Calculated properties

When the gas-phase dissociative electron attachment e⁻ + VPhCl3 → VPhCl2⁻ + Cl is calculated with PBE0-D3(BJ)//ωB97X-D3(BJ) (remark: not checked against measurements), the 0 K thermochemical threshold energy is 0.94 eV.
When the gas-phase dissociative ionization e⁻ + MnEt(CO)5 → Mn(CO)5⁺ + C2H5 + 2 e⁻ is calculated with r²SCAN-D4//ωB97X-D3(BJ) (remark: not checked against measurements), the 0 K thermochemical threshold energy is 9.48 eV.